Calculated properties

monoclinic HfZrO4 (Pc, No. 7), Pt atom occupying a Hf lattice site, spin magnetic moments of 0 and 1 μB in charge states -2 and -3, respectively, metastable in charge state -2 by HISS (remark: it has rearranged away from the named sites; one charge is never the lowest (negative U); this method missed its lab check) => transition level above valence band (-2/-3) 4.83 eV, transition level below conduction band (-2/-3) 1.67 eV
2H-MoS2 (P6_3/mmc, No. 194), Ga atom occupying a Mo lattice site by r²SCAN+rVV10 with HSE06 band edges (remark: this method missed its lab check) => transition level above valence band (0/-1) 0.48 eV, transition level below conduction band (0/-1) 1.00 eV